## NiH2P2O6·6H2O (space group #14)
HSE06 hybrid DFT results
calculated minimum direct energy gap: 6.52 eV

## Ag1 Li1 S4 Tl2 (space group #82)
HSE06 hybrid DFT results
calculated minimum direct energy gap: 1.28 eV
calculated energy gap including spin-orbit interaction: 1.29 eV
calculated minimum direct band gap with spin-orbit coupling: 1.29 eV

## Cu1 O1 S1 Y1 (space group #59)
r2SCAN meta-GGA results
calculated minimum direct energy gap: 1.66 eV

## Cl6 Cs1 Sc1 Sn1 (space group #149)
HSE06 hybrid DFT results
calculated minimum direct energy gap: 4.24 eV
calculated energy gap including spin-orbit interaction: 4.17 eV
calculated minimum direct band gap with spin-orbit coupling: 4.19 eV

## O4 S1 Te1 (space group #15)
HSE06 hybrid DFT results
calculated minimum direct energy gap: 3.86 eV
calculated energy gap including spin-orbit interaction: 3.69 eV
calculated minimum direct band gap with spin-orbit coupling: 3.86 eV

## MgMnN2 (space group R-3m)
HSE06 hybrid DFT results
calculated minimum direct energy gap: 1.98 eV

## Cd1 F4 Ra1 (space group #36)
HSE06 hybrid DFT results
calculated minimum direct energy gap: 6.13 eV
calculated energy gap including spin-orbit interaction: 5.82 eV
calculated minimum direct band gap with spin-orbit coupling: 6.12 eV

## C15H12O2S (space group #2)
HSE06 hybrid DFT results
calculated minimum direct energy gap: 3.78 eV
calculated energy gap including spin-orbit interaction: 3.69 eV